Computed values

CaTiSb3 in Pbcm | r²SCAN+rVV10 | V_zz at the Ca nucleus -0.58 ×10²¹ V/m² | EFG asymmetry parameter η at the Ca site 0.24 | unsigned quadrupole coupling constant (QCC) of Ca 0.570 MHz | highest nuclear quadrupole resonance frequency of calcium 0.121 MHz | V_zz at the Ti nucleus -2.90 ×10²¹ V/m² | EFG asymmetry parameter η at the Ti site 0.17
PdAgZn2 intermetallic in Fm-3m | r2SCAN | C11 144 GPa | C12 130 GPa | C44 72.0 GPa
magnesium zinc nickel fluoride (MgZnNiF6) in P-31c | r²SCAN+U | average Mg Bader charge 1.79 e | average Zn Bader charge 1.51 e | average Ni Bader charge 1.53 e | average F Bader charge -0.81 e
NiPS4 in C2/m | HSE06 | calculated E_g 0.00 eV
Ba10LaBi9O30 in P-1 | r2SCAN | calculated E_g 0.75 eV
C5H11Cl3GaN in P-1 | r²SCAN+rVV10 | hole effective mass at 8° from [1−10] 3.2 mₑ | hole effective mass at 6° from [11−1] 8.2 mₑ | hole effective mass at 12° from [101] 15 mₑ
Hf3Pt2AuZn3 intermetallic in P-62m | r2SCAN | lightness (L*) 80 | CIELAB a* -4 | CIELAB b* (+ yellow, − blue) 2 | C* 4
Ni5Ir4Ga4 intermetallic in I4/m | r2SCAN | total spin magnetic moment with spin-orbit coupling 1.89 μB per formula unit
LaHfIr2Zn in I-4m2 | r2SCAN | bare intraband plasma frequency ħω_p 3.64 eV | energy of the lowest plasmon mode 14.32 eV | solar absorptance of an opaque sample 44 % | visible transmittance T_vis at a film thickness of 10 nm 20 % | spectral width of the hyperbolic regime 0.00 eV | avg. Im ε_inter for λ from 800 to 2500 nm 38
KTlBa2I6 in R3 | r²SCAN+rVV10 | volume per atom 50.6 Å³/atom
bismuth indium oxide (Bi3InO6) in R-3 | r2SCAN | Pugh's ductility index (B/G) 2.14 | longitudinal sound velocity v_L 3.66 km/s | transverse acoustic velocity 1.96 km/s | average speed of sound 2.19 km/s | T_D 256 K | κ_min 0.65 W/m·K
moganite (SiO2) | r2SCAN | m_e* at 8° from the (100) plane normal 0.50 mₑ | electron effective mass in a direction tilted 8 degrees from the c axis 0.51 mₑ | m_e*[010] 0.51 mₑ; vs measured: SiO2 (amorphous): electron mass = 0.5 m_e (film, tunnelling effective mass, thermally grown thin oxide, Fowler-Nordheim tunnelling)
ZrPd7Ga2 intermetallic in I4/mmm | r2SCAN | real permittivity ε′ at 633 nm 4.8 | imaginary dielectric function ε_2(633 nm) 34
AuBi intermetallic in Fm-3m | r²SCAN+rVV10 | wavelength of the dip in R(λ) 710 nm | R_min at the reflectivity dip 74 %
MnPdAu2 intermetallic in I-4m2 | r2SCAN | bare intraband plasma frequency ħω_p 6.30 eV | minimum principal-axis bare plasma energy ħω_p,min 5.67 eV | energy of the lowest plasmon mode 21.82 eV | Q_LSP (−ε′/ε″) at 633 nm 0.11 | solar absorptance of an opaque sample 39 % | visible transmittance T_vis at a film thickness of 10 nm 27 %
titanium zinc antimonide (Ti2ZnSb3) in P-4m2 | r2SCAN (remark: metallic, and in good metals electrons carry most of the heat) | Wiedemann–Franz electronic thermal conductivity at 300 K 15 W/m·K | Pugh's ductility index (B/G) 1.56 | longitudinal sound velocity v_L 4.90 km/s | transverse acoustic velocity 2.88 km/s | average speed of sound 3.19 km/s | T_D 349 K | κ_min 0.80 W/m·K
thallium rhenium chloride (Tl2ReCl6) in Fm-3m | r²SCAN+rVV10 | largest on-site spin moment (sphere-integrated) 1.78 μ_B
BaGa2Al intermetallic in Pnma | r2SCAN | volume per atom 24.9 Å³/atom
Ti5Nb2Au intermetallic in I4/mmm | r2SCAN | volume per atom 17.0 Å³/atom
C18H24Au2Cl2N8P2 in P-1 | r²SCAN+rVV10 | bulk modulus K 12 GPa
MgNbNi2Sn2 in R3m | r2SCAN | per-atom electron population of the occupied Sn(5p) states 3.3 | DOS-weighted average of E − E_F over occupied Sn 5p states -2.71 eV
Ti2ReZn intermetallic in P4/mmm | r2SCAN | bulk resistivity times mean free path along the axis where the product is largest 13.6 ×10⁻¹⁶ Ω m²
Eu2Co(SO4)2(TeO3)2 in P-1 | r²SCAN+U | bulk resistivity times mean free path along the axis where the product is largest 637 ×10⁻¹⁶ Ω m² | current spin polarization 100 %
LaY3Mg intermetallic in C2/m | r2SCAN | V_zz at the La nucleus -2.82 ×10²¹ V/m² | EFG asymmetry parameter η at the La site 0.69 | unsigned quadrupole coupling constant (QCC) of La 14.0 MHz | highest nuclear quadrupole resonance frequency of lanthanum 2.85 MHz | V_zz at the Mg nucleus 0.17 ×10²¹ V/m² | EFG asymmetry parameter η at the Mg site 0.70
Mg3TiPt4 intermetallic in Pmma | r2SCAN | Mg–Pt nearest-neighbor distance 2.70 Å | Ti–Pt nearest-neighbor distance 2.73 Å
V3W(PO4)6 in P1 | HSE06 | calculated smallest valence-to-conduction band separation at the same k-point 2.75 eV | calculated SOC-corrected band gap 2.74 eV
C17H14CuN5S in P-1 | r²SCAN+rVV10 | average Cu Bader charge 0.74 e | average C Bader charge 0.28 e | average N Bader charge -1.34 e | average H Bader charge 0.08 e | average S Bader charge 0.08 e
barium copper zinc phosphide (Ba2CuZn2P3) in P63/mmc | r2SCAN | per-atom electron population of the occupied P(3p) states 4.8 | P 3p-band center vs. VBM (occupied states) -2.96 eV
calcium lutetium aluminum oxide (CaLuAl3O7) in P21 | HSE06 | calculated smallest valence-to-conduction band separation at the same k-point 5.99 eV | calculated SOC-corrected band gap 5.78 eV
Sc2ZnAl intermetallic in Fm-3m | r2SCAN | mean Bader atomic volume of scandium 12.5 Å³ | mean Bader atomic volume of zinc 23.3 Å³ | mean Bader atomic volume of aluminum 27.4 Å³
ZrIr5Al4 intermetallic in P4/mmm | r2SCAN | modulus of rigidity (G) 126 GPa | Young's modulus 321 GPa | transverse contraction ratio 0.28 | density 13.5 g/cm³ | bulk modulus 243 GPa | A^U 0.03
Ag5(PO4)F2 in Amm2 | r2SCAN (remark: elastically unstable) | C44 12.8 GPa | C55 6.7 GPa | C66 -21.3 GPa